Computed values

SrIrZn2 [P63/mmc], Li substituting for Zn, 1 in 16; DFT-LDA (remark: doubtful: it includes the strain energy of another functional's geometry); substitutional energy: 0.4 eV
SnGe5 [P21], Sb substituting for Ge (site 5 of 5), 1 in 20; DFT-LDA; substitutional energy: 0.3 eV
HgZn$_3$Se$_2$Te$_2$ [R3m], Cd dopant on a Zn site (site 2 of 3), 1 out of 12; HSE; substitutional energy: 0.0 eV
stephanite (Ag$_5$SbS$_4$), Pb dopant on a Sb site, 1 out of 4; r2SCAN+SOC (remark: doubtful: it includes the strain energy of another functional's geometry); substitutional energy: 0.2 eV
ScPtGaAl [Cmc21], Cd substituting for Al, 1 in 8; GGA-PBEsol; substitutional energy: 1.2 eV
BaLa2Te4 [Cmcm], Sb substituting for Te (next to 2 Ba and 2 La), 1 in 16; HSE; substitutional energy: 2.4 eV
WMo$_3$Se$_7$Te [P3m1], In dopant on a W site, 1 out of 4; rVV10; substitutional energy: 3.8 eV
Sr$_5$Bi$_2$O$_2$ [P4/mmm], S dopant on an O site, 1 out of 8; optB88-vdW (remark: doubtful: it includes the strain energy of another functional's geometry); substitutional energy: 1.9 eV
InSnBr3 [R3c], Pb substituting for In, 1 in 6; MS1 (remark: doubtful: it includes the strain energy of another functional's geometry); substitutional energy: 1.1 eV
calcium iridate [Cmcm], Se dopant on an O site (4-fold site), 1 out of 18; HSE; substitutional energy: 4.4 eV
B20 PtAl, Cu dopant on an Al site, 1 out of 16; r²SCAN; substitutional energy: 2.1 eV
A15 Ta$_3$Sn, Zn dopant on a Ta site, 1 out of 24; MACE-MPA-0 (machine-learned potential); substitutional energy: 0.7 eV